According to MACE-MPA-0 (machine-learned potential), a neutral Ba vacancy in BaAg2Al2 [I4/mmm, No. 139] (25-atom cell, μi = μi(pure element)) has a formation energy E_f of 2.75 eV.
At the hybrid DFT (HSE06) level, neutral antisite Ca on the Pd sublattice (4-fold site) in Ca2PtPd3Si4 [P-4m2, No. 115] (40-atom cell, μi = μi(pure element)) (remark: doubtful: it includes the strain energy of another functional's geometry) shows a formation energy E_f of 2.15 eV.
According to hybrid DFT (HSE06), a neutral native O interstitial in Na2SO3 [P-3, No. 147] (36-atom cell, μi = μi(pure element)) (remark: doubtful: it includes the strain energy of another functional's geometry) has a formation energy E_f of -2.48 eV.
According to r2SCAN+SOC, a neutral Nb vacancy in HfTa4Nb2C7 [P-1, No. 2] (28-atom cell, μi = μi(pure element)) has a formation energy E_f of 4.37 eV.
At the hybrid DFT (HSE06) level, a neutral N interstitial in Au6Zn8Sn [R-3] (30-atom cell, from the pure elements) (remark: doubtful: it includes the strain energy of another functional's geometry) shows a formation energy E_f of 2.08 eV.
According to DFT-PBEsol, a neutral Al vacancy in Ga2Al2PAs3 [Fmm2, No. 42] (40-atom cell, μi = μi(pure element)) has a formation energy E_f of 4.07 eV.
According to hybrid DFT (HSE06), a neutral native Cl interstitial in CsCaMnCl6 [C2, No. 5] (27-atom cell, μi = μi(pure element)) (remark: doubtful: it includes the strain energy of another functional's geometry) has a formation energy E_f of 0.44 eV.
According to DFT (LDA), neutral antisite Ti on the Be sublattice in BeTi [Pm-3m, No. 221] (64-site supercell, μ_Be at the Be-rich limit) (remark: doubtful: it includes the strain energy of another functional's geometry) has a formation energy E_f of 1.53 eV.
At the PET-OMat-S (machine-learned potential) level, a neutral Ta vacancy (site 7 of 7) in ordered Ta1.75Nb0.25C [P3m1, No. 156] (48-atom cell, μi = μi(pure element)) shows a formation energy E_f of 4.40 eV.
According to hybrid DFT (HSE06), a neutral C vacancy in Nb4GaC2P [P-6m2, No. 187] (32-atom cell, μi = μi(pure element)) (remark: doubtful: it includes the strain energy of another functional's geometry) has a formation energy E_f of 2.28 eV.
According to BLYP, a neutral Si-on-Hf antisite in HfSiO4 [I41/amd] (36-atom cell, from the pure elements) (remark: doubtful: it includes the strain energy of another functional's geometry) has a formation energy E_f of 7.35 eV.
According to SevenNet-l3i5 (machine-learned potential), a neutral vanadium vacancy (14-fold site) in V4W3Cr [P4/mmm, No. 123] (32-atom cell, μi = μi(pure element)) has a formation energy E_f of 2.77 eV.
At the PET-OMAD-S (machine-learned potential) level, neutral antisite Se on the S sublattice in TaW3S2Se6 [P-6m2, No. 187] (48-atom cell, μi = μi(pure element)) (remark: doubtful: it includes the strain energy of another functional's geometry) shows a formation energy E_f of 0.35 eV.
At the hybrid DFT (HSE06) level, a neutral native Mn interstitial in MnAu14Ge [Amm2, No. 38] (32-atom cell, μi = μi(pure element)) (remark: doubtful: it includes the strain energy of another functional's geometry) shows a formation energy E_f of 1.07 eV.
At the DFT (LDA) level, a neutral Al vacancy (site 1 of 2) in Ga2AlAs3 [R3] (48-atom cell, from the pure elements) (remark: doubtful: it includes the strain energy of another functional's geometry) shows a formation energy E_f of 3.89 eV.
According to hybrid DFT (HSE06), neutral Ar in an interstitial position in Ba5SnS6 [C2/m, No. 12] (36-atom cell, μi = μi(pure element)) has a formation energy E_f of 2.50 eV.
According to r2SCAN+D3(BJ)-ATM, a neutral Sc vacancy (site 1 of 2) in ordered Sc0.5Al0.5N [P2/m, No. 10] (24-atom cell, μi = μi(pure element)) (remark: doubtful: it includes the strain energy of another functional's geometry) has a formation energy E_f of 9.51 eV.
According to DFT-PBEsol, a neutral Tl vacancy in TlAsTe2 [R3m] (28-atom cell, from the pure elements) has a formation energy E_f of 0.74 eV.
At the DFT (r2SCAN) level, a neutral Zr vacancy (13-fold site) in ordered Hf2.5Zr1.5N [C2/c, No. 15] (40-atom cell, μi = μi(pure element)) shows a formation energy E_f of 2.85 eV.
At the DFT (r2SCAN) level, a neutral Ir vacancy (site 2 of 2) in WTiIr2O8 [Cmm2, No. 35] (24-atom cell, μi = μi(pure element)) shows a formation energy E_f of 0.81 eV.
At the DFT-PBEsol level, neutral antisite Ge on the Si sublattice (site 5 of 10) in SnGeSi10 [P3m1, No. 156] (48-atom cell, μi = μi(pure element)) shows a formation energy E_f of 0.00 eV.
According to PET-OMAD-S+D3(BJ) (machine-learned potential), neutral antisite As on the Ga sublattice (site 2 of 4) in ordered GaP0.125As0.875 [Fmm2, No. 42] (32-atom cell, μi = μi(pure element)) has a formation energy E_f of 1.91 eV.
At the DFT (LDA) level, a neutral N interstitial in Cu2RhSe4 [P2/m] (28-atom cell, from the pure elements) (remark: doubtful: it includes the strain energy of another functional's geometry) shows a formation energy E_f of 1.95 eV.
According to rMS-RPBEl, a neutral Ge vacancy (site 2 of 2) in Sr2AuGe3 [Fmmm, No. 69] (24-atom cell, μi = μi(pure element)) (remark: doubtful: it includes the strain energy of another functional's geometry) has a formation energy E_f of 1.39 eV.
At the DFT (r2SCAN) level, neutral O in an interstitial position in Sc2ZrGa9 [P4/mmm, No. 123] (24-atom cell, μi = μi(pure element)) shows a formation energy E_f of -1.95 eV.
At the DFT-PBEsol level, a neutral Cl vacancy in Fr2MoCl6 [Fm-3m] (36-atom cell, from the pure elements) shows a formation energy E_f of 2.08 eV.
According to DFT-PBEsol, a neutral Cd vacancy (site 2 of 3) in Cd6S5Se [C2] (36-atom cell, from the pure elements) (remark: doubtful: it relaxed to a cell whose proportions differ from the given one's by over 8%) has a formation energy E_f of 3.94 eV.
At the DFT (r2SCAN) level, a neutral S vacancy (site 4 of 4) in Mg4Pb4S7Se [C2/m] (32-atom cell, from the pure elements) shows a formation energy E_f of 2.82 eV.
At the r2SCAN+SOC level, a neutral Ga vacancy (site 2 of 4) in Ga6AsSb5 [R3, No. 146] (24-atom cell, μi = μi(pure element)) (remark: doubtful: it includes the strain energy of another functional's geometry) shows a formation energy E_f of 2.20 eV.
At the DFT-PBEsol level, neutral antisite Sb on the Ga sublattice in In2GaSb3 [P21, No. 4] (24-atom cell, μi = μi(pure element)) (remark: doubtful) shows a formation energy E_f of 1.41 eV.
At the r2SCAN+D3(BJ) level, a neutral native Ba interstitial in Ba2SrCaSe4 [P2/m, No. 10] (32-atom cell, μi = μi(pure element)) (remark: doubtful: it includes the strain energy of another functional's geometry) shows a formation energy E_f of 2.47 eV.
According to hybrid DFT (HSE06), a neutral C vacancy (site 4 of 5) in Ta3TiVC5 [R3m, No. 160] (40-atom cell, μi = μi(pure element)) (remark: doubtful: it includes the strain energy of another functional's geometry) has a formation energy E_f of 0.97 eV.